compound  case  method  result
gaseous LuMe2  name: dimethyllutetium  ωB97M-V//ωB97X-D3(BJ)  weight of Lu-centered 6s orbitals in the vertical-ionization hole orbital 58 %; weight of Lu-centered 5d orbitals in the vertical-ionization hole orbital 15 %; weight of C-centered 2p orbitals in the vertical-ionization hole orbital 6 %; proportion of the orbital vacated on vertical ionisation lying outside the occupied shells of the free atoms 17 %; r.m.s. radius of the orbital that loses an electron on vertical ionisation 2.0 angstrom
gaseous LuCl  name: lutetium monochloride  ωB97M-V//ωB97X-D3(BJ)  weight of Lu-centered 6s orbitals in the vertical-ionization hole orbital 85 %; weight of Lu-centered 5d orbitals in the vertical-ionization hole orbital 4 %; proportion of the orbital vacated on vertical ionisation lying outside the occupied shells of the free atoms 6 %; r.m.s. radius of the orbital that loses an electron on vertical ionisation 2.0 angstrom